Computed values

compound & symmetry & functional & Voigt–Reuss–Hill shear modulus [GPa] & Young's modulus E in the Hill approximation [GPa] & Hill-averaged Poisson ratio & longitudinal wave speed cL in a polycrystal [km s⁻¹] & aggregate shear-wave velocity VS [km s⁻¹] & Debye temperature ΘD from the average sound velocity [K] \\
\hline
UAg₂F₆ & P6̄2m & SevenNet-0 (machine-learned potential) & 9.60 & 27.37 & 0.425 & 3.212 & 1.159 & 160.2 \\